First-principles data

Task: estimate the DFT (r2SCAN) result for AlIn3N4 (space group Amm2, no. 38).
Answer: calculated minimum direct band gap 0.738 eV

Task: estimate the DFT-PBEsol result for Co3Al2Se6 (space group R3) (spins parallel).
Answer: magnetic moment 0.41 Bohr magnetons per atom

Task: estimate the PET-OMAD-S (machine-learned potential) result for GaMg3Y4 (space group P4/mmm, no. 123).
Answer: V/N 25.3 Å3/atom

Task: estimate the DFT (r2SCAN) result for BaHgSi (space group P6_3/mmc, no. 194).
Answer: V/N 29.7 Å3/atom